First-principles data

Mo((CH3)3CN)2(N(CH3)2)2 adsorbed on Mo(110) precovered with 2.3 (CH3)3CN per nm², 1.75 nm² cell | rev-vdW-DF2 | shortest bond from adsorbate Mo to surface Mo 2.81 Å | shortest bond from adsorbate N to surface Mo 2.03 Å | shortest bond from adsorbate C to surface Mo 2.65 Å | longest C-C bond length within the adsorbate 1.54 Å | longest Mo-N bond length within the adsorbate 2.19 Å | longest C-N bond length within the adsorbate 1.49 Å